Simulation summary

| crystal | space group | case | method | density of states within about 0.2 eV of the Fermi level [states/eV per atom] | mean Fermi velocity [10⁵ m/s] | spin polarisation near the Fermi level [%] | largest spin moment on one atom [μB] |
|---|---|---|---|---|---|---|---|
| CoHfSi | F-43m | at p = 16 GPa | PBE | 1.359 | 1.766 | -27.35 | 0.406 |